Calculated properties

Formula; Space group; System; Theory; Remark; Result
WCl₅ on the clean rutile SnO₂(110) surface; -; coverage 0.78 per nm², intact; rev-vdW-DF2//r2SCAN+rVV10; "not checked against measurements; the gap nearly closes, so it's sensitive to the cell and method; depends on the slab's thickness; at best metastable, as a reacted form is lower in r2SCAN+rVV10"; E_slab+ads − E_slab − E_ads,free -2.31 eV
uncovered, distorted (100) face of TaN in its cubic phase; -; N atom (bonded to 2 C and Si) of intact adsorbed SiH3(NiPr2), coverage 0.65 per nm²; PBEsol ΔSCF on r2SCAN+rVV10 geometries; "not checked against measurements; the thin slab distorts; the surface is metastable, as it has a lower form; the slab is probably too thin, so it may be 0.4 eV off; at best metastable, as a reacted form is lower; the hole is probably overscreened in this small cell"; ΔBE(N 1s) vs. N bonded to 2 C and Si in SiH₃(NiPr₂)(g) (adsorbate-free surface work function added) -1.23 eV
monoclinic ZrO₂; P2₁/c, monoclinic; F interstitial neighboring a F atom occupying an O lattice site, charge +1, spin 1/2, on the O site with 3 Zr at a mean 2.09 Å, about C1 symmetry, nucleus: Zr with 7 O at 2.05 to 2.27 Å, 3.53 Å from the atom with the most spin; PBEsol on HSE06 geometries; the isotropic part lacks core polarization; ⁹¹Zr anisotropic hyperfine coupling constant b (A∥ = a + 2b) -0.07 MHz
indium zinc oxide (amorphous, 1 In per 5 Zn); -; "O atom (bonded to 1 In and 2 Zn; to 2 In and 2 Zn without the defect; 1.58 Å from the defect) at interstitial H (charge +1; as a hydroxyl; nearest metals Zn at 2.3 Å, Zn at 2.4 Å, In at 2.5 Å, In at 2.7 Å and Zn at 2.9 Å)"; LAK on r2SCAN geometries; "such values missed their lab check; a learned potential made the glass"; C_Q(¹⁷O) -2.99 MHz
amorphous InGaZnO₄ with a low mass density of 5.24 g cm⁻³; -; O atom (neighbours Ga at 1.93 Å (which has 5 O), Ga at 1.97 Å (4 O), Zn at 2.05 Å (5 O), In at 2.19 Å (5 O)), defect-free, quenched sample 1, 1 eV broadening, energy scale calibrated to ZnO's measured peak; r2SCAN with a full core hole; "not checked against measurements; a learned potential made the glass"; "σ_peak (O K-edge absorption, 1st of 2 peaks) 1.01 Mb; X-ray absorption cross-section σ at the 2nd of 2 O K-edge peaks 1.52 Mb"
baddeleyite-type HfO₂; -; O vacancy neighboring a S atom occupying an O lattice site, on the O site with 3 Hf neighbours at a mean 2.08 Å and the O site with 3 Hf neighbours at a mean 2.08 Å, net spin 0 μB at charge +2 and 1 μB at charge +1, in a metastable form at charge +1; hybrid DFT (HSE06); "it has rearranged away from the named sites; the host also self-traps holes; such energies were too low in their lab check"; "vertical emission energy for radiative hole capture at charge state +1 3.17 eV; vertical photoionization energy for hole emission from charge state +2 5.32 eV"
Pt in place of one Si atom in the top plane of the Si-terminated C49-TiSi2(021) surface; -; axes a < c < b; RPBE on rescaled rev-vdW-DF2 geometries; "the same calculation in rev-vdW-DF2 missed its lab check on pure metals; the real surface would probably be partly covered by its own adatoms"; "formation energy of substitutional Pt on the Si site (referenced to the elemental solids) -0.30 eV; ΔE_seg (this site minus the equivalent site at 5.4 Å depth) -0.58 eV"
Nb₂N; P3̄1m, trigonal; Cl bound to the Nb vacancy, Cl next to 5 Nb and 4 N, including the vacancy's formation, Cl taken from HCl with release of H2, removed Nb referred to the pure element; PBEsol on rescaled r2SCAN geometries; not checked against measurements; "dissolution energy neglecting zero-point vibrations 3.93 eV; solution energy including r2SCAN zero-point energy 3.93 eV"
RhSi; Pnma, orthorhombic; vacancy-assisted Zn migration, on Si's site, paired with a vacancy of Si, axes b < a < c, rich limits set by the pure elements or spontaneous vacancies, ignoring other compounds; PBEsol on r2SCAN geometries; "the same calculation in r2SCAN missed its lab check; diffusion in real samples may be far faster"; "diffusion activation energy at the equilibrium vacancy concentration under Rh-rich conditions 2.18 eV; diffusion activation energy at the equilibrium vacancy concentration under Si-rich conditions 3.95 eV"
reaction 3 Al(N(CH3)2)3(g) + 2 NiCp(NO)(g) + 9/2 H2(g) → Ni2Al3(s) + 2 CpH(g) + 3 HN(CH3)2(g) + 6 CH3NCH2(g) + 2 NH3(g) + 2 H2O(g); -; -; RPBE//rev-vdW-DF2; this method missed its lab check, putting depositions too far uphill; "ΔE_rxn (electronic) -2.05 eV; reaction Gibbs energy at 200 °C with all gaseous species at partial pressures of 1 bar -6.68 eV; reaction Gibbs energy at 300 °C with all gaseous species at partial pressures of 1 bar -7.69 eV; reaction Gibbs energy at 400 °C with all gaseous species at partial pressures of 1 bar -8.68 eV"
the gas-phase protolysis SiF(CH3)2(N(CH3)2) + HF → SiF2(CH3)(N(CH3)2) + CH4; -; -; transition-state theory with Eckart tunneling on ωB97M-V//ωB97X-D3(BJ); this method missed its lab check on rates; "log₁₀ reaction probability per collision (100 °C, high-pressure limit) -21.0; log₁₀ reaction probability per collision (200 °C, high-pressure limit) -17.5; log₁₀ reaction probability per collision (300 °C, high-pressure limit) -15.3; log₁₀ reaction probability per collision (400 °C, high-pressure limit) -13.6"
α-cristobalite SiO2(101) with 4.9 single silanols per nm²; -; etch step (*NH)SiF2(CH3) + H2O(g) → *NH2 + SiF2(CH3)(OH)(g) (H2O breaking the last Si-N back bond), 1.63 nm² cell; HSE06-D3(BJ)//r2SCAN+rVV10 with a CCSD(T) cluster correction; not checked against measurements; "adsorption energy ΔE_ads of the unreacted species (more negative = more strongly bound) -0.64 eV; reaction energy from separated reactants to separated products -0.18 eV; reaction energy ΔE_r (free reactants to adsorbed products, desorption excluded) -0.62 eV; E_des of the gaseous product 0.44 eV"